Calculated properties

| compound | system | method | remark | infrared intensity (per cell, summed over both in-plane directions) [km/mol] |
|---|---|---|---|---|
| α-cristobalite SiO2(101) with 4.9 single silanols per nm² | band of the antisymmetric C-H stretch of CH3 bonded to Hf (2 modes per cell) at the reacting site after the step O-H* + Hf(MeCp)2Me(OMe) → O-Hf(MeCp)2Me* + MeOH, 1.6 nm² cell | DFT (PBEsol) | not checked against measurements; the product may have lower forms; rough, from few k-points | 11 |
| InGaZnO4 (amorphous, surface OH: 6.9 nm⁻²) | band of the Ga-O stretch of OH bonded to Ga (the lower in wavenumber of 2 such; one mode per cell) at the reacting site before the step O-H* + SiMe3(NMe2) → O-SiMe3* + HNMe2, simulation cell of 1.2 nm² | DFT (PBEsol) | not checked against measurements; one small patch, and a learned potential made the glass; rough, from few k-points | 0.5 |